We ran rVV10 on Hf2NbSe2Te4 [P3m1] and found that its frequency of the lowest Γ-point optical mode (negative values denote imaginary frequencies) is 18.47 cm⁻¹.
When Zn₄Al₃GaP₄O₄ [P1] is calculated with DFT (r2SCAN), the mean high-frequency relative permittivity is 6.617 and the isotropically averaged refractive index n(λ → ∞) is 2.572.
When SnGe₈Si₃ [Pmm2] is calculated with DFT (r2SCAN) (remark: without LO-TO splitting), the highest optical phonon frequency at Γ is 458 cm⁻¹.
We ran DFT (PBEsol) on Ca₃AlN₃ [P4/mmm] (under uniaxial strain of +2% in the [001] direction) and found that its calculated VBM–CBM gap is 0.0 eV.
We ran DFT (PBEsol) on InGaAl2As2Sb2 [P2] and found that its bulk modulus B is 57 GPa.
When Hg3Zn4Se7 [I-4m2] is calculated with Stillinger-Weber (force field) (remark: without LO-TO splitting), the highest optical phonon frequency at Γ is 321 cm⁻¹.
We ran hybrid DFT (HSE06) on Fr₄ZnAs₂ [R3̄m] and found that its highest Γ-point phonon frequency of the simulation cell is 312.6 cm⁻¹.
We ran DFT (PBEsol) on ScGa₂AlN₄ [I4̄] and found that its C13 is 150.9 GPa, its C33 is 233.0 GPa, its C44 is 107.6 GPa, its polycrystalline Poisson's ratio ν (Hill average) is 0.318, its longitudinal sound velocity vl (polycrystalline) is 7.673 km/s and its polycrystalline transverse sound velocity is 3.967 km/s.